DFT results

Calculations on neutral V(O) (2-fold site) in BaCa2As2O8 (R-3, #148) (26-atom supercell, referenced to the pure elements) with r²SCAN yield a defect formation enthalpy ΔH_f of 2.85 eV.
With GGA-PBEsol, we obtain for neutral V(Mg) in MgRh2Pt (P4/mmm, #123) (32-atom supercell, referenced to the pure elements) a defect formation enthalpy ΔH_f of 3.17 eV.
Calculations on a neutral S vacancy (site 4 of 7) in W3VS7Te (P3m1) (36-atom cell, from the pure elements) with HSE06+D3(BJ) (remark: doubtful: it includes the strain energy of another functional's geometry) yield a defect formation enthalpy ΔH_f of 4.20 eV.
With GGA-PBEsol, we obtain for neutral V(O) (site 1 of 3) in PdTe2O5 (C2/c, #15) (32-atom supercell, referenced to the pure elements) (remark: doubtful: it relaxed to a cell whose proportions differ from the given one's by over 8%) a defect formation enthalpy ΔH_f of 1.84 eV.
With HSE, we obtain for neutral V(Ga) (4-fold site) in GaI2 (C2, #5) (48-atom supercell, I-rich conditions) a defect formation enthalpy ΔH_f of 1.21 eV.
Calculations on neutral Zr(Y) in Y4ZrN5 (I4/m, #87) (30-atom supercell, referenced to the pure elements) with MS-PBEl (remark: doubtful: it includes the strain energy of another functional's geometry) yield a defect formation enthalpy ΔH_f of 0.14 eV.
Calculations on a neutral Si-on-Fe antisite in MnFeSi2 (P4/mmm) (32-atom cell, from the pure elements) with r²SCAN (remark: doubtful: a missing or small moment may come from starting with too little spin, or none) yield a defect formation enthalpy ΔH_f of 2.18 eV.
With GGA-PBEsol, we obtain for neutral v(N) (site 1 of 6) in TiVW4N6 (Pm, #6) (24-atom supercell, referenced to the pure elements) a defect formation enthalpy ΔH_f of 1.74 eV.
With SevenNet-0 (machine-learned potential), we obtain for neutral Os(i) in NbOsSb (F-43m, #216) (24-atom supercell, referenced to the pure elements) a defect formation enthalpy ΔH_f of 0.88 eV.
With PET-OMAD-S (machine-learned potential), we obtain for neutral H(i) in ordered Ba2SeI0.5Br0.5 (P2/m, #10) (32-atom supercell, referenced to the pure elements) a defect formation enthalpy ΔH_f of -0.51 eV.
With optB88-vdW, we obtain for a neutral In-on-Al antisite in InAlAsSb (P3m1) (36-atom cell, from the pure elements) (remark: doubtful: it includes the strain energy of another functional's geometry) a defect formation enthalpy ΔH_f of 0.74 eV.
With r²SCAN, we obtain for neutral Si(i) in Ge5Si (P2/m, #10) (72-atom supercell, Si-rich conditions) (remark: doubtful) a defect formation enthalpy ΔH_f of 4.27 eV.